Computed values

* reaction Al(CH3CH(CH2)CH3)3* → Al(CH3CH(CH2)CH3)2* + CH3CH(CH2)CH3* on Al/Ni-terminated NiAl(110) precovered with 1.8 dmap per nm², 1.64 nm² cell, dmap: 1-dimethylamino-2-propoxide: harmonic transition-state theory on RPBE//rev-vdW-DF2 (remark: the layer rearranges into a higher form than its reference, and a lower one may exist; the search may have missed a lower arrangement of the layer; any barrier to entering the layer is left out; may be too fast, as any rise to the separated fragments isn't counted) log10(s_r) at 300 °C, with s_r the reactive sticking coefficient without blocking by the layer -33.9
* the reaction MoF5* → MoF4* + F* on Mo(110) precovered with 14.3 Al per nm², 1.12 nm² cell: harmonic transition-state theory on r2SCAN+rVV10//rev-vdW-DF2 (remark: the same calculation in rev-vdW-DF2 missed its lab check on clean surfaces' barriers; may be too fast, as any rise to the separated fragments isn't counted) common logarithm of the reaction probability per molecule striking the surface from the gas at 300 °C 0.0
* reaction Ru(PhEt)(chd)* → Ru(chd)* + PhEt* on Ru(10-15) precovered with 1.2 PhEt per nm², 1.69 nm² cell, PhEt: ethylbenzene, chd: 1,3-cyclohexadiene: harmonic transition-state theory on rev-vdW-DF2 (remark: this method missed its lab check on clean surfaces' barriers; the saddle has no imaginary mode on a rigid slab; may be too fast, as any rise to the separated fragments isn't counted) log10(s_r) at 300 °C, with s_r the reactive sticking coefficient without blocking by the layer 0.0
* the reaction N2H4* → 2 NH2* on Ir(111) precovered with 1.9 (EtCp) per nm², 1.61 nm² cell: harmonic transition-state theory on optB88-vdW//rev-vdW-DF2 (remark: the same calculation in rev-vdW-DF2 missed its lab check on clean surfaces' barriers; any barrier to entering the layer is left out) log10(s_r) at 300 °C, with s_r the reactive sticking coefficient without blocking by the layer 0.0
* reaction chd* → cyclo[CH2CHCHCHCHCH]* + H* on Rh(111) precovered with 1.9 (MeCp) per nm², 1.57 nm² cell, chd: 1,3-cyclohexadiene: harmonic transition-state theory on rev-vdW-DF2 (remark: this method missed its lab check on clean surfaces' barriers; any barrier to entering the layer is left out; the saddle is mainly another motion than the bond's breaking; may be too fast, as any rise to the separated fragments isn't counted) log10(s_r) at 300 °C, with s_r the reactive sticking coefficient without blocking by the layer 0.0
* the reaction SiH4* → SiH3* + H* on Ni-terminated δ-Ni2Si(100) (axes b < a < c) precovered with 1.9 (EtCp) per nm², 1.57 nm² cell: harmonic transition-state theory on RPBE//rev-vdW-DF2 (remark: any barrier to entering the layer is left out) log10(s_r) at 300 °C, with s_r the reactive sticking coefficient without blocking by the layer -1.9
* the reaction WO2F2* → WO2F* + F* on Si-terminated tetragonal WSi2(112) precovered with 4.8 O per nm², 1.24 nm² cell: harmonic transition-state theory on rev-vdW-DF2 (remark: this method missed its lab check on clean surfaces' barriers; the barrier may be too high, as the path starts above the reactants' lowest state; the saddle has no imaginary mode on a rigid slab; the surface itself rearranges; any barrier to entering the layer is left out) log10(s_r) at 300 °C, with s_r the reactive sticking coefficient without blocking by the layer 0.0
* Al(CH3)2Cl* → Al(CH3)2* + Cl* step on Al3Ta(110) with Al termination and 8.6 Cl per nm² preadsorbed, slab cell with a surface area of 1.4 nm²: harmonic transition-state theory on RPBE//rev-vdW-DF2 (remark: the layer has a lower arrangement that the search missed; the surface itself rearranges; the layer rearranges into a higher form than its reference, and a lower one may exist; may include a further rebuilding of the surface; may be too fast, as any rise to the separated fragments isn't counted) log10(s_r) at 300 °C, with s_r the reactive sticking coefficient without blocking by the layer -34.8